Simulation summary

clean (110) surface of tungsten, O atom (in ClMoO2; bonded to Mo, and to W of the surface) of the adsorbed product of the step MoO2Cl2 → MoO2Cl* + Cl*, surface coverage 0.88 nm⁻²
functional: RPBE ΔSCF on r2SCAN+rVV10 geometries
remark: not checked against measurements; the product may have lower forms
O 1s binding energy shift relative to O bonded to Mo in gas-phase MoO2Cl2 (work function of the adsorbate-free surface added): -3.55 eV

the gas-phase ion-pair formation e⁻ + CHF2CF2CH2F → CHF2CFCH2F⁺ + F⁻ + e⁻, parent molecule: 1,1,2,2,3-pentafluoropropane
functional: CCSD(T)//ωB97X-D3(BJ)
remark: not checked against measurements
reaction threshold energy from thermochemistry at 0 K: 10.48 eV

Ir(PF3)2* → Ir(PF3)* + PF3* on Si-terminated IrSi(011) (lattice parameters b < a < c)
functional: rev-vdW-DF2
remark: this method missed its lab check
Ea from the adsorbed reactant: 1.24 eV

NiB (Cmcm), r2SCAN structure, axes a < c < b
functional: r²SCAN
resistivity–mean free path product for transport along a, constant-λ approximation: 14.4 ×10⁻¹⁶ Ω m²
ρ₀λ product along b (constant mean free path approximation): 10.9 ×10⁻¹⁶ Ω m²
ρλ along the c axis at constant λ: 8.67 ×10⁻¹⁶ Ω m²
ρλ product (constant mean free path, from the direction-averaged conductivity): 10.8 ×10⁻¹⁶ Ω m²

gas-phase abstraction Ru(EtCp)(dmpd) + OH → Ru(CH3C(CH2)CHC(CH2)CH2)(EtCp) + H2O, dmpd: 2,4-dimethylpentadienyl
functional: transition-state theory with Eckart tunneling on ωB97M-V//ωB97X-D3(BJ)
remark: not checked against measurements; part of the path wasn't followed, so the barrier may be higher; overstated, as the saddle lies below the reactants
log10 P_rxn (per collision, T = 100 °C, high-pressure limit): -2.7
log10 P_rxn (per collision, T = 200 °C, high-pressure limit): -3.0
log10 P_rxn (per collision, T = 300 °C, high-pressure limit): -3.3
log10 P_rxn (per collision, T = 400 °C, high-pressure limit): -3.4

amorphous HfO2 film surface with an areal OH density of 6.7/nm², reaction O-H* + Hf(OtBu)4 → O-Hf(OtBu)3* + tBuOH (Hf(OtBu)4 = tetrakis(tert-butoxo)hafnium) at a full inhibitor layer of aniline (bound by aniline + OH* → C6H6N* + H2O; 4.2 per nm²), 1.19 nm² supercell
functional: optB88-vdW//r2SCAN+rVV10
remark: not checked against measurements; a surface atom is drawn up, over an unknown barrier; one patch of a glass that a learned potential made
final-state energy with products adsorbed, relative to reactants at infinite separation: 0.59 eV

gas-phase ion-pair formation e⁻ + SiPhCl3 → SiPhCl2⁺ + Cl⁻ + e⁻
functional: ωB97M-V//ωB97X-D3(BJ)
remark: not checked against measurements
reaction threshold energy from thermochemistry at 0 K: 7.92 eV

B⁺ + Br⁻ ion-pair channel in gas-phase electron–BBr collisions
functional: CCSD(T)//ωB97X-D3(BJ)
remark: not checked against measurements
reaction threshold energy from thermochemistry at 0 K: 9.29 eV

rhombohedral Bi2Te3 (R-3m, No. 166), C_Bi
functional: r2SCAN+rVV10
no. of unpaired e⁻ (charge 0): 1
no. of unpaired e⁻ (charge -1): 0.0
C site-projected magnetic moment inside the PAW augmentation sphere, defect charge 0: 0.29 μB

gas-phase reaction TaI4 → TaI3 + I
functional: rev-vdW-DF2//PBE0-D3(BJ)
remark: not checked against measurements
reaction enthalpy at 298 K: 311.0 kJ mol⁻¹

SiOCH model surface of methylated a-SiO2 (2.8 Si-CH3/nm², 1.4 OH/nm²), reaction O-H* + SnCl4 → O-SnCl3* + HCl, 1.45 nm² slab cell, gas phase at 10 Pa
functional: transition-state theory on optB88-vdW//r2SCAN+rVV10
remark: r2SCAN+rVV10 missed its lab check on sticking probabilities; one patch of a glass that a learned potential made; the slab may have a lower form
activation energy for reaction out of the adsorbed state from the Arrhenius equation at 250 °C: 0.63 eV
log10 of the first-order rate constant for reaction of the adsorbed species, in s⁻¹, at 250 °C: 6.4
log kb (base 10, backward reaction, s⁻¹) at 250 °C: 9.1
log10 of the reaction probability per surface collision at 250 °C: -5.1

V_O–F complex near the a-Al2O3/a-InGaZnO4 interface, 1.2 Å into the a-Al2O3 from interface 1
functional: r²SCAN
remark: one site in one model; includes a wider rearrangement of the stack; a lower structure may be missing; not checked against measurements
fluorine binding energy (positive when bound, relative to the free atom) for EF at the top of the valence band of amorphous InGaZnO4: 3.04 eV
binding energy with respect to atomic F (positive = exothermic binding) at EF = EV + Eg/2 of amorphous InGaZnO4: 3.80 eV
detachment energy of fluorine as a free atom when the Fermi level lies at the conduction band edge of amorphous InGaZnO4: 4.55 eV

carbon–gallium neutral-atom pair in isolation, lowest electronic state found, head-on collision, vs. center-of-mass energy
functional: scalar-relativistic Hartree-Fock
remark: not checked against measurements
apsis of the collision at 1 eV: 1.520 Å
apsis of the collision at 3 eV: 1.437 Å
apsis of the collision at 10 eV: 1.247 Å
apsis of the collision at 30 eV: 1.014 Å
apsis of the collision at 100 eV: 0.743 Å
apsis of the collision at 300 eV: 0.542 Å

Si, (N_Si + B_Si) complex, charge state 0, C_3v symmetry
functional: PBEsol at r2SCAN's lattice
average N–Si bond length (3 bonds of the defect N, 64-site supercell, single k-point): 1.849 Å
average B–Si bond length (3 bonds of the defect B, 64-site supercell, single k-point): 2.024 Å

AlN (P6_3mc, No. 186), B4 structure, equitriaxial tension
functional: PBEsol
negative pressure −P at an average linear strain of 0.8%: 4.59 GPa
negative pressure −P at an average linear strain of 2%: 10.6 GPa
negative pressure −P at an average linear strain of 4%: 18.8 GPa
negative pressure −P at an average linear strain of 6%: 24.9 GPa
negative pressure −P at an average linear strain of 8%: 29.4 GPa
negative pressure −P at an average linear strain of 10%: 32.5 GPa

Mo(CH2CHCH2)Cp(CO)2 adsorbed on Mo(111)
functional: RPBE//rev-vdW-DF2
remark: the same calculation in rev-vdW-DF2 missed its lab check; some starts fell apart, so it may be short-lived
binding energy to the surface (negative if bound): -1.06 eV
formation energy w.r.t. Mo(s) + CH4(g) + H2O(g) + H2(g): 12.66 eV

4H-SiC (P63mc), interstitial Rh, net spin 2 μB at charge +1 and 1 μB at charge 0, in a metastable form at charge +1
functional: DD-r2SCAN
mass-weighted displacement ΔQ between charge states +1 and 0: 3.80 amu^½ Å
maximum atomic displacement between charge states +1 and 0: 0.53 Å

polar orthorhombic (Pca21) HfO2 with uncompensated vacancies on 1.56% of the O sites, (001) film at -2% biaxial strain, Hf32O63 cell, lowest unconstrained path found for polarization reversal in 32 formula units
functional: LDA
remark: not checked against measurements; a path that begins at a vacancy wasn't tried
energy barrier for polarization reversal: 34.7 meV per formula unit

hexagonal La2O3, vanadium dopant on a La site
functional: HSE06
remark: this method missed its lab check on levels
full width at half maximum of the emission band at 300 K for electron capture at charge +2: 0.85 eV

Rh(CH2CHCH2)3/Rh(211)
functional: rev-vdW-DF2
remark: some starts fell apart, so it may be short-lived
vibrational zero-point energy change accompanying adsorption: -0.17 eV
net Bader charge of the adsorbate: -0.33 e
adsorbate-induced work function change, one adsorbate per 1.78 nm²: -0.69 eV
wavenumber of the stiffest harmonic adsorbate mode: 3054 cm⁻¹

single Ga adatom on a free-standing pristine 1T-SnS2 monolayer
functional: rev-vdW-DF2 on r2SCAN+rVV10 geometries
remark: not checked against measurements; a trap on the path costs more to leave
energy barrier for passing through the monolayer from the landing site: 2.96 eV

gas-phase dissociation SiMe3(OCH2CF3) → SiMe3 + OCH2CF3
functional: PBE0-D3(BJ)//ωB97X-D3(BJ)
remark: not checked against measurements
bond strength (BDE, 0 K): 4.85 eV

ZnSe (F-43m), antiphase boundary on (110), after sliding sideways from the ideal structure, with 10×10²⁰ free electrons per cm³
functional: HSE06 on r2SCAN geometries
remark: not checked against measurements; the cell has little or no gap
fault energy per unit area: 770 mJ/m²

pristine (0001) facet of α-phase Al2O3, O atom (in C3H5O2; bonded to C, and to Al of the surface) of reacted EtCOOH (split into C3H5O2 (on Al) and H (on O)), surface coverage 0.73 nm⁻²
functional: r2SCAN+rVV10
remark: other products may be lower
bond length d(O-C): 1.30 Å
distance from adsorbate O to the bonded surface Al atom: 1.79 Å
z coordinate relative to the highest non-hydrogen atom of the slab without adsorbate: 2.2 Å